Simulation summary

We ran rev-vdW-DF2 on r2SCAN+rVV10 geometries on the reaction Si-N + HF → Si-F + H-N of one molecule with one Si-N bond in amorphous Si$_{44}$N$_{62}$H$_{26}$ (a model of SiN:H at 20 at.% H concentration) (one typical reaction site, bond length 1.76 Å, first shell of the attacked Si: 4 N, of the leaving N: 1 H and 2 Si at 103° and 121° to the bond) (remark: not checked against measurements; the glass is a bond-switching model) and found that its pre-reactive complex energy relative to the separated reactants (free molecule and empty glass) is -0.03 eV. We ran HSE06 on r2SCAN geometries on a Ga atom (bonded to 4 O; 2.41 Å from the defect) at interstitial H (charge -1; as a hydroxyl; nearest metals Ga at 2.4 Å, Ga at 2.6 Å, Ga at 2.7 Å, Ga at 2.8 Å and Ga at 2.9 Å) in non-crystalline Ga$_{2}$O$_{3}$ (remark: such values missed their lab check; a learned potential made the glass; metals trap two of the electrons, and in HSE06 such forms are almost never as stable as charge +1; includes a lasting rearrangement of the glass) and found that its ⁷¹Ga NMR quadrupolar coupling parameter C_Q is 20.3 MHz. We ran rev-vdW-DF2 on ring-closed CH(Si)CHCHCHCH adsorbed on the silicon-terminated (111) face of NiSi$_{2}$ and found that its shortest bond from adsorbate Si to surface Si is 2.34 Å, its minimum adsorbate–surface Si–Ni distance is 2.38 Å, its minimum adsorbate–surface C–Si distance is 1.96 Å, its Si-C bond length of the adsorbed species is 1.97 Å and its longest carbon-carbon bond length in the adsorbate is 1.59 Å. We ran DFT-r2SCAN on an O atom (bonded to 1 In, 1 Ga and 2 Zn at 1.89 to 2.34 Å) in amorphous phase of In-Ga-Zn-O with 3:1:2 cation stoichiometry (undefected host, quenched structure no. 7) (remark: such values missed their lab check; a learned potential made the glass; the sign means little, as η is near 1) and found that its ¹⁷O C_Q is 2.10 MHz and its quadrupole asymmetry parameter η is 0.96. We ran r2SCAN ΔSCF on HSE06 geometries on an In atom (bonded to 4 O at 2.01 to 2.18 Å; 2.4 Å from the defect's centre; 1.5 Å into the amorphous InGaZnO4 from the interface) at an O vacancy with added F (charge +1; 2.6 Å into the amorphous InGaZnO4 from the interface) in a stack of amorphous HfO$_{2}$ on an amorphous InGaZnO$_{4}$ substrate (remark: atoms' shifts narrowly missed their lab check; one small model of the interface; includes a wider rearrangement of the stack) and found that its ΔBE (In 3d, same atom, with defect minus without) is 0.43 eV. When Ti on Ni's site in NiSi (Pnma) is calculated with LAK + defect scattering theory (remark: not checked against measurements), the orientationally averaged specific residual resistivity (dilute limit) is 42.4 μΩ cm per at.%. We ran RPBE + transition-state theory with r2SCAN vibrations on RhSi (Pnma) (stoichiometric crystal) (remark: the same calculation in r2SCAN missed its lab check on diffusion in compounds; a lower path may exist) and found that its activation energy for net-transport (non-tracer) diffusion of whole formula units along the c axis at 300 °C is 4.83 eV, its base-10 logarithm of the formula-unit diffusion coefficient for net, non-tracer transport parallel to c, in cm²/s, at 100 °C is -62.0, its base-10 logarithm of the formula-unit diffusion coefficient for net, non-tracer transport parallel to c, in cm²/s, at 300 °C is -39.3 and its base-10 logarithm of the formula-unit diffusion coefficient for net, non-tracer transport parallel to c, in cm²/s, at 400 °C is -33.0. We ran harmonic transition-state theory on optB88-vdW//rev-vdW-DF2 on NH$_{3}$(ads) → NH$_{2}$(ads) + H(ads) on HfN(100) with mixed Hf/N termination (remark: the same calculation in rev-vdW-DF2 missed its lab check on barriers; the program warned about an electronic state) and found that its log10 of the forward rate coefficient in s⁻¹ at 200 °C is 2.3, its log10 of the forward rate coefficient in s⁻¹ at 300 °C is 4.0, its log10 of the forward rate coefficient in s⁻¹ at 400 °C is 5.2, its log10 of the reverse reaction rate per site in s⁻¹ at unit coverages and 300 °C is -1.4 and its log10 of the fraction of gas-phase collisions with the surface that lead to reaction at 300 °C is -2.0. When a $\mathrm{F_{O}}$-$\mathrm{H_{i}}$ pair in alpha-quartz silica (charge +1, spin 1/2, about C1 symmetry, nucleus: O with 2 Si at 1.59 to 1.64 Å, 2.34 Å from the atom with the most spin) is calculated with PBEsol on HSE06 geometries (remark: this charge is never the stable one), the isotropic hyperfine parameter a for ¹⁷O is -8.80 MHz, the oxygen-17 anisotropic hyperfine constant b, defined by A∥ = a + 2b is -10.7 MHz, the C$_{Q}$(¹⁷O) is -4.94 MHz and the atomic spin population (Voronoi partitioning) is 0.059 electrons. We ran scalar-relativistic LDA on a pair of neutral Na and Y atoms in vacuum (lowest electronic state found, relative to the separated-atom limit) (remark: not checked against measurements) and found that its interaction energy ΔE$_{int}$ at 0.5 Å is 889.8 eV, its interaction energy ΔE$_{int}$ at 0.6 Å is 508.0 eV, its interaction energy ΔE$_{int}$ at 0.7 Å is 295.9 eV, its interaction energy ΔE$_{int}$ at 0.8 Å is 182.0 eV, its interaction energy ΔE$_{int}$ at 0.9 Å is 118.5 eV and its interaction energy ΔE$_{int}$ at 1 Å is 80.54 eV. When anatase TiO2 with 2 Zn for Ti and 4 Ta for Ti in 12 formula units (lowest arrangement found, stress-free, space group P-1) is calculated with r2SCAN+rVV10 (remark: not checked against measurements), the mean Zn–X distance (X = bonded atom) is 2.053 Å, the ECoN(Zn) is 5.6, the mean Ta–X distance (X = bonded atom) is 1.971 Å, the ECoN(Ta) is 5.9, the mean Ti–X distance (X = bonded atom) is 1.951 Å and the ECoN(Ti) is 5.9. We ran PBE0-D3(BJ)//ωB97X-D3(BJ) on the gas-phase dissociative electron attachment e⁻ + SiCpF2 → SiF2⁻ + Cp (remark: not checked against measurements) and found that its thermochemical onset at 0 K is 0.71 eV.